* slab of Pca2_1 Hf0.5Zr0.5O2(111) in contact on both sides with the (111) surface of short-circuited platinum electrodes, 6 cation planes thick, ordered alloy, fcc Pt strained to fit the film, abrupt single-domain model, polarization counted from cubic fluorite, with 1 O removed for each outermost cation at its top interface, polarized away from the top interface: r2SCAN+rVV10 (remark: not checked against measurements; an electrode reconstructed in the reference capacitor) top-interface CBO shift from the stoichiometric-interface value -0.78 eV